[ωB97X-D3(BJ)] transition state of the gas-phase addition Mo((CH3)3CN)2Cl2 + HI → Mo((CH3)3CNH)((CH3)3CN)Cl2I, on the singlet potential energy surface: d(H–I) of the breaking bond = 1.79 Å, Mayer bond order (MBO) of the H–I bond being broken = 0.69, distance between the Mo and I atoms of the bond being made = 3.49 Å, Mo–I Mayer bond order (forming bond) = 0.28, distance between the H and N atoms of the bond being made = 1.45 Å, H–N Mayer bond order (forming bond) = 0.21